Calculated properties

RPBE on rescaled PBEsol geometries run on elemental ruthenium in P6_3/mmc, open step along [1-100] on the (0001) surface, non-reconstructed, one atomic layer in height (remark: the same calculation in r2SCAN+rVV10 missed its lab check; not converged with the slab's thickness or the k-mesh) finished: ratio of step energies (this one's per length to that of the close-packed steps (A and B in turn)) = 1.14
DFT (PBEsol) run on tungsten(IV) telluride in Pmn2_1, r2SCAN-relaxed structure, a < b < c (remark: without dispersion, so weakly bound layers or chains may lie too far apart; its Fermi surface is small, so slight doping could change this greatly) finished: mean Fermi velocity = 2.77 ×10⁵ m/s
LDA on r²SCAN+rVV10 geometries run on slab of hexagonal wurtzite Al0.67Sc0.33N(0001) in contact on both sides with the N-terminated surface of short-circuited WN(0001) electrodes, single-domain ordered alloy film of 8 cation planes, less abundant cation in zigzag chains, atomically sharp contacts to NiAs-type WN strained to the film (remark: the same calculation in HSE06 missed its lab check; an electrode reconstructed; a band edge is near the Fermi level in r2SCAN+rVV10, so carriers may spill into the film) finished: electron barrier (interface that the polarization points away from) = 2.22 eV, electron barrier (interface that the polarization points toward) = 2.57 eV, hole barrier (interface that the polarization points away from) = 0.59 eV, hole barrier (interface that the polarization points toward) = 0.23 eV
rev-vdW-DF2 run on substitutional Ir on the Mo site in freestanding 2H-MoSe2 monolayer (remark: such values missed their lab check) finished: transition level above valence band (+2/+1) = -0.44 eV, transition level below conduction band (+2/+1) = 1.94 eV, transition level relative to the vacuum level (+2/+1) = -5.98 eV, transition level above valence band (+1/0) = 0.57 eV, transition level below conduction band (+1/0) = 0.92 eV, transition level relative to the vacuum level (+1/0) = -4.96 eV
HSE06 on r²SCAN geometries run on amorphous InGaZnO4 cooled from the melt at 270 K/ps, O atom (bonded to 2 Ga and 1 Zn at 1.84 to 1.99 Å), quenched sample no. 2, free of defects (remark: such values missed their lab check; a learned potential made the glass) finished: quadrupole coupling C_Q of ¹⁷O = 5.69 MHz
harmonic transition-state theory on optB88-vdW//rev-vdW-DF2 run on reaction MoHCp(CO)* → MoCp(CO)* + H* on Mo(110) (remark: the same calculation in rev-vdW-DF2 missed its lab check on barriers; close to its periodic image, so may depend on the cell's size) finished: log10 of the backward rate constant in s⁻¹ (300 °C, per site at unit coverages) = 11.9
r²SCAN on r²SCAN+rVV10 geometries run on clean Ge(100)-p(2×2) surface with asymmetric dimers, surface Ge atom (bonded to 3 Ge, and to Cl of the adsorbate; 0.5 Å below the adsorbate-free surface's top heavy atom) beside reacted SiCl4 (split into Cl3Si (on Ge) and Cl (on Ge)), surface coverage 0.78 nm⁻² (remark: other products may be lower) finished: Bader charge of Ge (ground state) = 0.45 e, Bader charge of Ge (with the core hole, counting its charge) = 0.19 e
ωB97X-D3(BJ) run on reactant complex of the gas-phase protolysis Ru(EtCp)(dmpd) + HCOOH → Ru(EtCp)(HCOO) + Hdmpd, singlet; Hdmpd: 2,4-dimethyl-1,3-pentadiene, dmpd: 2,4-dimethylpentadienyl finished: H-C distance (bond that the reaction forms) = 2.35 Å, H-C Mayer bond order (bond that the reaction forms) = 0.03
LAK on r²SCAN geometries run on amorphous In-Ga-Zn oxide (In:Ga:Zn = 5:1:3), O atom (bonded to 3 In; 2.92 Å from the defect) at interstitial H (charge -1; as H on metal; nearest metals In at 1.8 Å, In at 2.3 Å, In at 2.4 Å, Zn at 2.7 Å and In at 3.4 Å) (remark: such values missed their lab check; a learned potential made the glass; usually not the lowest form at this charge; includes a lasting rearrangement of the glass) finished: quadrupole coupling C_Q of ¹⁷O = 4.65 MHz
PBEsol ΔSCF on r²SCAN+rVV10 geometries run on diamond(100)-(2×1), with one H on each dimer atom, surface C atom (bonded to H and 3 C; level with the surface's top heavy atom; one of 16 alike) finished: core-level C 1s binding energy (from the vacuum level, calibrated to one measured line) = 288.56 eV, core-level C 1s binding-energy shift (relative to the substrate's own line) = 0.08 eV
LAK on r²SCAN geometries run on amorphous Ga2O3, O atom (bonded to 3 Ga; 3.01 Å from the defect) at an O vacancy holding two H (charge 0; as two H on metals; the missing O was bonded to 3 Ga; nearest metals Ga at 1.6 Å, Ga at 1.8 Å, Ga at 2.7 Å, Ga at 2.8 Å and Ga at 3.4 Å) (remark: such values missed their lab check; a learned potential made the glass) finished: quadrupole coupling C_Q of ¹⁷O = 3.72 MHz
r2SCAN meta-GGA run on O at the Σ5 symmetric tilt grain boundary on the (310) plane with [001] tilt axis in fcc Ir, energetically preferred site, 0.94 nm² of boundary area per solute atom finished: shortest O-Ir distance from the solute = 2.03 Å, Bader charge of the O solute = -0.91 e, Voronoi volume of the O solute = 12.5 Å³
HISS run on Cl on O's site in amorphous In-Ga-Zn oxide (In:Ga:Zn = 2:1:1), Fermi level at the conduction band minimum, against ½Cl2 and ½O2 (remark: a learned potential made the glass; not checked against measurements; some of its traps are shallow in r2SCAN, and may ionise in a larger cell) finished: standard deviation over sites of the formation energy (charge -1) = 0.67 eV
DD-r²SCAN run on diamond cubic Si in Fd-3m, interstitial Hf, in its lowest form at each charge (remark: the spin is unsure) finished: lowest principal value of the elastic dipole (positive if it expands the crystal) (charge +2, Fermi level at the valence band top) = 9.5 eV, middle principal value of the elastic dipole (positive if it expands the crystal) (charge +2, Fermi level at the valence band top) = 9.5 eV, highest principal value of the elastic dipole (positive if it expands the crystal) (charge +2, Fermi level at the valence band top) = 11.3 eV
PBE0-D4//rev-vdW-DF2 run on solid Ti(C16H34N2O2)(OiPr)2 (C16H34N2O2 has SMILES CN(CCN(C)CC([O-])C(C)(C)C)CC([O-])C(C)(C)C), molecular crystal, space group P-1, Z = 2 in the primitive cell (remark: the same calculation in rev-vdW-DF2 missed its lab check on differences between like compounds) finished: static sublimation energy (no vibrations) = 111.7 kJ/mol, sublimation enthalpy at 298 K (estimated as the static energy minus 2RT) = 106.8 kJ/mol, D4 dispersion part of the static sublimation energy = 131.2 kJ/mol
PBEsol + non-self-consistent spin-orbit coupling on rescaled r²SCAN geometries run on ruthenium monoaluminide in Pm-3m, free-standing 0.42 nm thick (110) film, 2-layer slab at 300 K, current in the [1-10] direction (remark: not checked against measurements) finished: ballistic conductance per width = 5.90 G₀/nm, ballistic conductance per cross-sectional area = 1.09 ×10¹⁵ S/m², ratio to the bulk's ballistic conductance per area = 0.812, ratio to the bulk's conductivity (at the same constant relaxation time) = 0.663
r²SCAN+rVV10//rev-vdW-DF2 run on reaction SiI* → I* + Si* on Ni/Si-terminated NiSi(010) (axes b < a < c) (remark: not checked against measurements) finished: reaction energy (each species adsorbed separately) = -0.25 eV
transition-state theory on HSE06-D3(BJ)//r²SCAN+rVV10 run on clean Si(001)-(2×1) with its surface layer replaced by Ge, reaction P (second layer) + Ge (top layer) → P (top layer) + Ge (second layer) (direct exchange between the top two layers; the two bonded atoms swap places directly, with no adatom or vacancy to help), A = 2.36 nm² per surface cell (remark: not checked against measurements; its electronic state is in doubt) finished: log10 of the rate constant of crossing the barrier in s⁻¹ (400 °C) = -2.4, log10 of the rate constant of crossing the barrier in s⁻¹ (600 °C) = 1.2, log10 of the rate constant of crossing the barrier in s⁻¹ (800 °C) = 3.5, log10 of the rate constant of crossing the barrier in s⁻¹ (1000 °C) = 5.0
PBE0-D3(BJ)//ωB97X-D3(BJ) run on gas-phase DEA reaction C2N2 + e⁻ → NCC⁻ + N, parent molecule: cyanogen (remark: not checked against measurements) finished: thermochemical threshold energy at 0 K = 5.64 eV
r2SCAN meta-GGA run on Rh substituted at the Ti position in non-crystalline Ti42Si8N50, averaged over sites (remark: not checked against measurements; a learned potential made the glass) finished: substitution energy (against bulk Rh and bulk Ti) = 2.55 eV
HSE06 on r²SCAN geometries run on amorphous ternary oxide containing indium and gallium in a mole ratio of 3 to 1, O atom (bonded to 4 In; 2.85 Å from the defect) at an O vacancy holding one H (charge -1; as H on metal; the missing O was bonded to 3 In and 1 Ga; nearest metals In at 2.0 Å, Ga at 2.1 Å, In at 2.5 Å, In at 3.3 Å and In at 3.6 Å) (remark: such values missed their lab check; a learned potential made the glass; it may ionize in a larger cell; metals trap two of the electrons, and in HSE06 such forms are almost never as stable as charge +1; includes a lasting rearrangement of the glass) finished: quadrupole coupling C_Q of ¹⁷O = -2.23 MHz
DFT-LDA run on SrTiO3 (perovskite, 8 f.u. cell, 1 C in place of Ti), stress-free, space group P1, pseudocubic axes a ≤ b ≤ c, single domain at 0 K and fixed strain (remark: the same calculation in r2SCAN+rVV10 missed its lab check; the cell is polar, so this may be a frozen ferroelectric's response; omits the quantum motion that keeps real SrTiO3 non-polar) finished: mean static permittivity = 92.6, static permittivity along a = 77.1, static permittivity along b = 103, static permittivity along c = 98.0
r²SCAN+rVV10 run on a-Al2O3, reaction Al-O + HF → Al-F + H-O of one molecule with one Al-O bond, reaction product for a single bond of length 1.85 Å selected for low TS energy, target Al bound to 5 O, departing O bound to 3 Al at 92° and 145° from the bond (remark: a learned potential made the glass; the attacked bond doesn't fully break) finished: distance from the attacked Al to the leaving O = 2.20 Å, distance from the attacked Al to the molecule's F = 1.87 Å, distance from the molecule's F to the transferred H = 1.47 Å, distance from the leaving O to the transferred H = 1.01 Å
HSE06-D3//r²SCAN+rVV10 run on SiMe3Cl adsorbed on hydroxylated wurtzite ZnO(10-10), with 3.0 terminal OH, 3.0 bridging OH and 3.0 H2O per nm², adsorbed as the whole molecule, 0.75 per square nanometre (remark: not checked against measurements; at best metastable, as a reacted form is lower in r2SCAN+rVV10) finished: adsorption energy (negative if bound) = -0.56 eV